DFT results

r²SCAN gives La5Pb3P (space group P63/mcm, no. 193) a field gradient Vzz (Pb) of 24.1 ×10²¹ V/m², a field gradient's asymmetry (Pb) of 0.07, a field gradient Vzz (P) of -0.91 ×10²¹ V/m² and a field gradient's asymmetry (P) of 0.00.
r²SCAN gives Sr2AgAu (space group P21/m) a states at Fermi level with spin-orbit coupling of 0.62 per eV per atom.
r²SCAN gives Ag3Bi7S12 (space group C2/m, no. 12) a mean electron mass of 0.38 m_e.
r²SCAN predicts that Cr5Te6Se2 (space group C2/m, no. 12) has a states at the Fermi level per eV per atom of its element (Cr 3d) of 0.21, a states at the Fermi level per eV per atom of its element (Te 5s) of 0.012, a states at the Fermi level per eV per atom of its element (Te 5p) of 0.37 and a states at the Fermi level per eV per atom of its element (Se 4p) of 0.23.
r²SCAN predicts that SrZn11Ga (space group C2/m) has a unscreened plasma energy of free electrons of 5.68 eV, a least unscreened plasma energy over polarisations of 4.83 eV, a lowest plasmon of 12.09 eV, a plasmonic quality −ε1/ε2 at 633 nm of 0.67, a sunlight absorbed by an opaque piece of 24 % and a daylight through a 10 nm film of 11 %.
r²SCAN+rVV10 predicts that Sr2MgAu3Sb4 (space group P-4m2) has a states at the Fermi level of 0.14 per eV per atom.
r²SCAN predicts that WFeRh2 (space group I4/mmm, no. 139) has a nearest neighbours (Fe–Rh) of 2.68 Å and a nearest neighbours (W–Rh) of 2.68 Å.
r²SCAN+rVV10 shifted to the HSE06 gap gives PdS6I2 (space group P-1, no. 2) a calculated onset above band gap of 0.34 eV, an onset of direct absorption at 10 per μm of 2.74 eV, a direct absorption at 589 nm of 2.9 per μm and an efficiency of an ideal solar cell 0.5 μm thick by direct absorption of 20.1 %.